Simulation summary

Crystal, Case, Method, Remark, Log10 of the uptake rate on Mo(110) over that on H-terminated SiC (250 °C)
"bare Mo(110) versus 4H-SiC(0001), with one H on each top Si atom", "initial uptake of MoO2Cl2 after the inhibitor (dimethylamino)trimethylsilane (100 Pa; a layer with a one-molecule gap in each cell wherever it stays), precursor partial pressure 10 Pa", transition-state theory on rev-vdW-DF2//r²SCAN+rVV10 (no better than guessing on published processes), "this method missed its lab check on sticking probabilities; first steps on ideal surfaces, not a film's selectivity; this approach missed its lab check on selectivity; uptake on Mo(110) may be too high", 13.7